Simulation summary

When Fe5IrSi2 in R3m is calculated with PBEsol, the ρ_el-ph (T = 300 K, lowest-resistivity direction) is 14.12 micro-ohm cm, the mean current spin polarization ⟨P⟩ (e-ph scattering only) is 79 %, the unsigned mean current spin polarisation with phonon scattering alone is 79 % and the max. current spin polarization P_max over all directions (e–ph scattering only) is 79 %.
We ran r2SCAN+U with independent particles and r2SCAN+U's gap, at long wavelengths on MgV13O18 in P1 (gap: own, wavelength: 227, thickness: 500) and found that its long-wavelength refractive index (IPA) is 2.96 and its static birefringence Δn (IPA) is 0.697.
When HfTi2N4 in Cmcm is calculated with r2SCAN+rVV10, the mass density is 7.67 g cm⁻³, the energy relative to competing phases is 19 meV per atom, the E_coh is 6.92 eV per atom and the density of states at the Fermi level is 0.06 per eV per atom.
We ran HSE06 on melilite-type Ba₂MnSi₂O₇ and found that its HSE06 maximum zone-center phonon frequency without the non-analytical term correction is 993 cm⁻¹, its IR intensity of the strongest mode (HSE06) is 1542 km/mol per formula unit, its total IR intensity per unit volume (HSE06) is 39.04 km/mol per Å³ and its strongest IR line intensity normalized to the sum of all IR intensities, calculated with HSE06 is 21 %.
When triclinic NiV₂O₆ is calculated with r2SCAN+U, the G is 61 GPa and the modulus of elasticity is 154 GPa.
When RbSc₃Se₄ in P6₃/mmc, #194 is calculated with r2SCAN, the total magnetic moment per atom is 0.0 μB/atom.
We ran r2SCAN on Ca₃Cu₈Sn₄ in P6₃mc, #186 and found that its enthalpy of formation is -0.3 eV per atom.
We ran r2SCAN on a (101)-oriented Hf₂Mo₂C₃ surface in C2/m, #12 and found that its specific surface energy is 2.2 J/m^2.
We ran r2SCAN with independent particles and HSE06's gap on Ba₂SeO₅ in Pnma, #62 and found that its reciprocal dispersive power is 48.9, its variation of the optical absorption onset with polarisation is 0.52 eV, its ε_∞ (IPA) is 3.51, its photovoltaic efficiency limit for an absorber thickness of 500 nm is 0.0 % and its abs. coeff. (589 nm) is 0.00 per μm.
We ran r2SCAN on spinel CoCr₂O₄ (remark: without scattering by spins) and found that its lattice thermal conductivity along the a axis at room temperature from the Boltzmann transport equation with r2SCAN is 49.91 W m-1 K-1, its BTE-calculated b-direction phonon thermal conductivity κ_ph at room temperature in r2SCAN is 49.91 W m-1 K-1, its r2SCAN BTE lattice thermal conductivity along c at room temperature is 49.91 W m-1 K-1, its isotope-pure κ_ph at room temperature, averaged over directions (BTE, r2SCAN) is 50.29 W m-1 K-1 and its largest principal value of the r2SCAN BTE lattice thermal conductivity tensor at room temperature is 49.91 W m-1 K-1.
When FeSi-type PdAl is calculated with phonons alone in r2SCAN, at 300 K, the electron mean free path λ at room temperature (r2SCAN, with any SOC correction) is 15.3 nm and the phonon contribution to the electrical resistivity at room temperature at the r2SCAN level, with any spin-orbit coupling (SOC) correction included is 13.36 micro-ohm cm.
We ran r2SCAN+rVV10 on the (110) surface of Nb2O2(Se2O5)(SeO3)2 in Pc (remark: may be polar) and found that its specific surface energy is 0.6 J/m^2.